1. tetragonal ordered AlAs0.5Sb0.5 in P4/mmm, at 1 GPa: DFT-LDA lowest zone-centre optic mode frequency (negative when imaginary) -45.63 1/cm
2. hexagonal molybdenum phosphide, at 2.5 GPa: DFT-LDA lowest zone-centre optic mode frequency (negative when imaginary) 425.5 1/cm
3. cubic perovskite BaRuO3 in Pm-3m, at 4 GPa: MACE-MPA-0 (machine-learned potential) lowest zone-centre optic mode frequency (negative when imaginary) 132.2 1/cm
4. CuPt-ordered GaP0.5As0.5 in R3m: GGA-PBEsol lowest zone-centre optic mode frequency (negative when imaginary) 67.25 1/cm
5. orthorhombic NbV3O8 in Cmmm: SevenNet-l3i5 (machine-learned potential) lowest zone-centre optic mode frequency (negative when imaginary) -73.41 1/cm
6. hexagonal Zn2Ga2O5 in P63/mmc: SevenNet-l3i5 (machine-learned potential) lowest zone-centre optic mode frequency (negative when imaginary) 34.34 1/cm
7. cubic Lu2AgTl in Fm-3m, at 4.5 GPa: PET-MAD-S 1.6 (machine-learned potential) lowest zone-centre optic mode frequency (negative when imaginary) 80.78 1/cm
8. orthorhombic PbHgSTe in Pmm2: DFT-LDA lowest zone-centre optic mode frequency (negative when imaginary) 36.02 1/cm